formula, system, method, remark, "core-level Mo 3d5/2 binding energy (from the Fermi level, calibrated to one measured line) [eV]", core-level Mo 3d5/2 binding-energy shift (relative to the substrate's own line) [eV], initial-state part of the Mo 3d5/2 shift (relative to the substrate's own line) [eV], final-state (screening) part of the Mo 3d5/2 shift (relative to the substrate's own line) [eV]
"Mo(110)-(2×1)-O (θ = 1/2, 3-fold hollow sites)", "surface Mo atom (bonded to O and 10 Mo, and to C of the adsorbate; 1.1 Å below the adsorbate-free surface's top heavy atom; one of 2 alike) beside intact adsorbed hexafluorobutadiene, 0.89 nm⁻² coverage", r2SCAN ΔSCF on r2SCAN+rVV10 geometries, "its lab check passed, but had no case like this; a bond of the surface opens", 227.97, 0.07, 0.17, -0.10